Simulation summary

## bare Mo(110), one impact of a neutral 50 eV Ar atom, incident along the normal, on a line that passes 0.87 Å from Mo at the top and 0.84 Å from Mo 2.1 Å below the top, slab at 0 K
r2SCAN+rVV10 on r2SCAN geometries results
remark: not checked against measurements; one trajectory, not a mean
permanent energy change of the relaxed substrate and any sputtered or scattered species at rest, referenced to the unbombarded substrate and free projectile: 3.07 eV